Simulation summary

Q: What does r2SCAN give for CuAg (Fd-3m, No. 227)?
A: The volumetric mass density is 9.768 g/cm³, the average nearest-neighbor distance ⟨d_NN⟩ is 2.741 Å, the lattice parameter along the a axis is 7.754 Å and the average of the 12 shortest interatomic distances from the Cu site is 2.741 Å.
As measured, CuAg (amorphous) has a density of 9.75 g/cm³ (metallic glass).

Q: What does PBEsol give for LaAu2Cd (Fm-3m, No. 225)?
A: The volumetric mass density is 12.01 g/cm³, the average nearest-neighbor distance ⟨d_NN⟩ is 3.072 Å, the lattice parameter along the a axis is 7.094 Å and the average of the 8 shortest interatomic distances from the La site is 3.072 Å.